Computed values

Within r2SCAN-D4//PBE0-D3(BJ), the gas-phase reaction SiH3(NHiPr) → SiH2 + iPrNH2 (remark: not checked against measurements; the saddle lies below the separated products) is found to have a ΔH‡ (298 K), one step of 266.0 kJ mol⁻¹.
The removal of one surface atom as H2O(g) on reconstructed, initially bare β-Ga₂O₃(010) surface with 7.3 HF/nm² adsorbed (surface area of 1.37 nm² per cell) was studied in rev-vdW-DF2//r2SCAN+rVV10 (remark: not checked against measurements; a rebuilt layer, which a real surface needn't reach; an upper bound), where its removal energy at the easiest site found, with any ligands taken from the surface equals 1.50 eV.
the reaction Ru(dmbd)(CO)3* → Ru(dmbd)(CO)2* + CO* on Ru(0001) precovered with 1.3 dmbd per nm² (1.59 nm² cell, dmbd: 2,3-dimethylbutadiene) was studied in harmonic transition-state theory on rev-vdW-DF2 (remark: this method missed its lab check on clean surfaces' barriers; may be too fast, as any rise to the separated fragments isn't counted), where its log₁₀ of the reaction probability per gas-surface collision at 300 °C, without blocking by the layer equals 0.0.
gaseous C2F5CH2OH (name: 2,2,3,3,3-pentafluoro-1-propanol) was studied in binary-encounter-Bethe (BEB) theory on Hartree-Fock orbitals with an ωB97M-V threshold (remark: not checked against measurements), where its Maxwellian electron-impact ionization rate coefficient at Te = 2 eV equals 3.8e-17 m³/s, its Maxwellian electron-impact ionization rate coefficient at Te = 3 eV equals 4.8e-16 m³/s, its Maxwellian electron-impact ionization rate coefficient at Te = 5 eV equals 5e-15 m³/s and its Maxwellian electron-impact ionization rate coefficient at Te = 10 eV equals 4.1e-14 m³/s.
A Si dangling bond (backed by two Si and one Ge, a model of the Pb1 centre) near the interface of SiO₂/Si₀.₇₅Ge₀.₂₅(001) interface with the Si₀.₇₅Ge₀.₂₅ strained to Si (1.0 Å into the Si0.75Ge0.25 from interface 1, total charge +1, reaction: Si-H + H in a bond of the channel → bare Si + H2) was studied in HSE06 hybrid DFT (remark: one path at one site in one model; the H2 is bound to the site; this method missed its lab check), where its back-reaction barrier, Eb,rev equals 0.50 eV.
*CHCCHO → *CHCCO + *H over Cu(111) was studied in harmonic transition-state theory on optB88-vdW//rev-vdW-DF2 (remark: the same calculation in rev-vdW-DF2 missed its lab check on barriers), where its log10 of the forward rate coefficient in s⁻¹ at 200 °C equals 2.4, its log10 of the forward rate coefficient in s⁻¹ at 300 °C equals 4.3, its log10 of the forward rate coefficient in s⁻¹ at 400 °C equals 5.7, its 300 °C reverse rate constant per site at unit coverages, log10(k/s⁻¹) equals 6.5 and its common logarithm of the reaction probability per molecule striking the surface from the gas at 300 °C equals -0.2.
Within harmonic transition-state theory on r2SCAN+rVV10//rev-vdW-DF2, *Ni(CO)₄ → *Ni(CO)₃ + *CO on NiSi(111) (Ni/Si-terminated, Si precoverage 2.6 nm⁻²) (in-plane cell area 1.16 nm²) (remark: the same calculation in rev-vdW-DF2 missed its lab check on clean surfaces' barriers; only an estimate, as no saddle converged; may be too fast, as any rise to the separated fragments isn't counted) is found to have a log10 of the forward rate coefficient in s⁻¹ at 200 °C of 5.1, a log10 of the forward rate coefficient in s⁻¹ at 300 °C of 6.2, a log10 of the forward rate coefficient in s⁻¹ at 400 °C of 7.1 and a common logarithm of the reaction probability per molecule striking the surface from the gas at 300 °C of -6.2.
Within HSE06 hybrid DFT, a Si dangling bond (backed by three Si, a centre of the Pb family) near the interface of nitrided SiO₂ layer on Si(001) (d_int = 1.0 Å (in Si, from interface #1)) (remark: one site in one model) is found to have a M_tot (spin) for charge state -1 of 0.00 μ_B, a Si–Si bond length, the shortest bond of the Si atom, in charge state -1 of 2.3 Å and an IAO charge on the silicon atom (q = -1) of -0.39 e.
Within r2SCAN meta-GGA, one C atom captured by the Al monovacancy in AuAl₂ [Fm3̄m] (C adjacent to 4 Al and 1 Au, with off-site displacement of host Au) (remark: rough, from a coarse k-mesh) is found to have a defect relaxation volume of -9.8 Å³.
Within r2SCAN with a full core hole, an O atom (neighbours In at 2.07 Å (which has 5 O), In at 2.12 Å (6 O), In at 2.14 Å (6 O)) in amorphous indium gallium zinc oxide with an atomic ratio of In:Ga:Zn = 4:2:3 (non-defective cell, melt-quench realization 3, spectrum broadened by 1 eV, photon energies calibrated using the experimental ZnO peak) (remark: not checked against measurements; a learned potential made the glass) is found to have an absolute height of the 1st of 3 peaks in the oxygen K-edge absorption spectrum of 1.03 Mb, an oxygen K-edge photoabsorption cross section at peak 2 of 3 of 0.61 Mb and an oxygen K-edge X-ray absorption cross section at peak 3 of 3 of 0.41 Mb.
A Ta atom occupying a Hf lattice site (Ta_Hf) in m-HfO₂ (spin-polarized, total moment 0 μB at charge state +1 and 1 μB at charge state 0) was studied in HISS (remark: such values missed their lab check), where its vertical emission energy for recombination of a conduction band electron with the defect in charge state +1 equals 0.55 eV and its vertical optical ionization energy, electron to the conduction band, initial charge state 0 equals 2.48 eV.
Mo(CO)6 adsorbed on a full inhibitor layer of butylamine (bound by BuNH2 + OH* → C4H10N* + H2O; 3.6 per nm²), less one molecule per cell, on amorphous Al₂O₃ surface with an OH density of 7.2 nm⁻² (A = 1.11 nm² per cell) was studied in transition-state theory on r2SCAN+rVV10 (remark: not checked against measurements; one patch of a glass that a learned potential made; the slab has a lower form; with estimated vibrations), where its Ea(molecular desorption, 250 °C) in the Arrhenius rate law equals 0.55 eV, its log10 of the pre-exponential for desorption of the adsorbed molecule without reaction, in s⁻¹, at 250 °C equals 16.4, its log10(k_des/s⁻¹) for molecular desorption at 150 °C equals 9.8, its log10(k_des/s⁻¹) for molecular desorption at 250 °C equals 11.1 and its log10(k_des/s⁻¹) for molecular desorption at 350 °C equals 11.9.
Within PBE0-D3(BJ)//ωB97X-D3(BJ), the gas-phase dissociative ionization e⁻ + ZnMe2 → ZnMe + CH3⁺ + 2 e⁻ (remark: not checked against measurements) is found to have a thermodynamic energy threshold E_thr at 0 K of 13.04 eV.
the gas-phase reaction GeH2(NMe2)2 → GeH2(NMe2) + NMe2 was studied in r2SCAN-D4//PBE0-D3(BJ) (remark: not checked against measurements), where its bond dissociation enthalpy (BDE) at 298 K equals 257.7 kJ mol⁻¹.
An O atom (bonded to 3 Ga; 3.17 Å from the defect) at an O vacancy (charge 0; the missing O was bonded to 3 Ga; nearest metals Ga at 1.5 Å, Ga at 1.6 Å, Ga at 2.2 Å, Ga at 3.4 Å and Ga at 3.7 Å) in amorphous oxide of Ga and Zn in the atomic ratio 5:1 was studied in HSE06 on r2SCAN geometries (remark: such values missed their lab check; a learned potential made the glass), where its nuclear quadrupole coupling constant C_Q of ¹⁷O equals 5.98 MHz.
The reaction CH3Cl(g) → CH3* + Cl* (dissociative adsorption; CH3 goes to the C atom and Cl to the Si atom) at an atom of a step's edge and a top atom bonded to it (bare Si and bare C) on otherwise H-covered 4H-SiC(000-1) with bilayer steps (2.62 nm² cell) was studied in RPBE//r2SCAN+rVV10 (remark: r2SCAN+rVV10 missed its lab check on barriers), where its activation barrier from the adsorbed state equals 0.82 eV, its TS energy vs. separated reactants equals 0.90 eV, its reverse barrier height Eb,rev equals 3.93 eV and its energetic span δE, max(Ej − Ei) with state j after state i equals 0.90 eV.